Task: estimate the rev-vdW-DF2 result for the reaction H2* → 2 H* on Ru(0001) precovered with 3.9 C2H5 per nm² (1.02 nm² cell) (remark: not checked against measurements; an adsorbed state may be short-lived).
Answer: Δ_rE for separately adsorbed species -0.51 eV

Task: estimate the RPBE//rev-vdW-DF2 result for transfer of the cyclic CCHCHCHCHCH ligand from adsorbed Mo(cyclo[CCHCHCHCHCH])(C6H6) to the Mo(110) surface, giving Mo(C6H6)* and cyclo[CCHCHCHCHCH]* (remark: this method puts whole depositions too far uphill).
Answer: Δ_rE for separately adsorbed species 0.27 eV